We ran r2SCAN+U on Ni₂PtO₄ (space group Cmmm, no. 65) and found that its shear modulus is 69 GPa and its elastic modulus is 179 GPa.
When Pb2CdMn2Se3Br4 (space group C2/m) is calculated with r2SCAN+U+rVV10, the shear modulus is 19 GPa and the elastic modulus is 49 GPa.
When Mn₄Al₃Si₅ (space group P4mm, no. 99) is calculated with r2SCAN, the shear modulus is 138 GPa and the elastic modulus is 331 GPa.
We ran r2SCAN on Na₄SnO₄ (space group P1̄, no. 2) and found that its shear modulus is 27 GPa and its elastic modulus is 68 GPa.
When ZnSc₇N₈ (space group Fm3̄m, no. 225) is calculated with r2SCAN, the shear modulus is 130 GPa and the elastic modulus is 322 GPa.
We ran r2SCAN+rVV10 on ferroelectric NaNO₂ and found that its shear modulus is 13 GPa and its elastic modulus is 35 GPa.
We ran r2SCAN on Al₆WO₁₂ (space group R3̄, no. 148) and found that its shear modulus is 42 GPa and its elastic modulus is 109 GPa.
When AgHgCdInS₄ (space group I4̄, no. 82) is calculated with r2SCAN+rVV10, the shear modulus is 14 GPa and the elastic modulus is 39 GPa.
When AlW3O8 (space group P-1) is calculated with r2SCAN+U, the shear modulus is 105 GPa and the elastic modulus is 273 GPa.
We ran r2SCAN on Y₃Pd₇Au₂ (space group Cmmm, no. 65) and found that its shear modulus is 62 GPa and its elastic modulus is 162 GPa.
When MgNiO₂ (space group Fd3̄m, no. 227) is calculated with r2SCAN+U, the shear modulus is 121 GPa and the elastic modulus is 300 GPa.
When Ti2Zn3Al3 (space group Pmmm) is calculated with PBEsol, the shear modulus is 84 GPa and the elastic modulus is 202 GPa.
We ran r2SCAN on MnCo3 (space group Cmmm) and found that its shear modulus is 110 GPa and its elastic modulus is 275 GPa.
When TaOBr₃ (space group P4₂/mnm, no. 136) is calculated with r2SCAN, the shear modulus is 12 GPa and the elastic modulus is 30 GPa.
When Sr3In4Ga2As6 (space group C2/c) is calculated with r2SCAN, the shear modulus is 35 GPa and the elastic modulus is 87 GPa.
We ran r2SCAN+rVV10 on Sr3SnI2 (space group C2/m) and found that its shear modulus is 13 GPa and its elastic modulus is 31 GPa.
We ran r2SCAN+rVV10 on KAu₁₁Ga₂₀ (space group P4mm, no. 99) and found that its shear modulus is 18 GPa and its elastic modulus is 52 GPa.
When Cs₈In₂₇Sb₁₉ (space group R3, no. 146) is calculated with r2SCAN+rVV10, the shear modulus is 19 GPa and the elastic modulus is 47 GPa.
We ran PBEsol on Zr₄C₃ (space group C2/m, no. 12) and found that its shear modulus is 129 GPa and its elastic modulus is 313 GPa.
When Ba₃SrNiO₅ (space group P4/nmm, no. 129) is calculated with r2SCAN+U, the shear modulus is 42 GPa and the elastic modulus is 110 GPa.
When PaGe (space group C2/m, no. 12) is calculated with r2SCAN, the shear modulus is 44 GPa and the elastic modulus is 114 GPa.
When Y₃CCl (space group C2/m, no. 12) is calculated with r2SCAN, the shear modulus is 46 GPa and the elastic modulus is 114 GPa.
When ZrGeO₄ (space group I4₁/amd, no. 141) is calculated with r2SCAN, the shear modulus is 89 GPa and the elastic modulus is 235 GPa.
We ran r2SCAN on NdAc₃Be₄O₁₀ (space group P1, no. 1) and found that its shear modulus is 78 GPa and its elastic modulus is 198 GPa.